DFT results

1. amorphous HfO₂ bearing 6.7 OH groups per square nanometer, Hf atom (in C7H11HfN; bonded to N and 5 C, and to 3 O of the surface) of the adsorbed product of the step O-H* + O-Hf(C5H5)(NMe2)2* → (O)2Hf(C5H5)(NMe2)* + HNMe2 (earlier: HfCp(NMe2)3 binds at O-H and loses NMe2 as HNMe2), coverage 0.84 per nm²: HSE06 ΔSCF on r2SCAN+rVV10 geometries (remark: its lab check passed, but had no case like this; one small patch, and a learned potential made the glass; the product may have lower forms; less sure for a transition metal in a compound) XPS chemical shift of Hf 4f7/2 from the substrate component 0.03 eV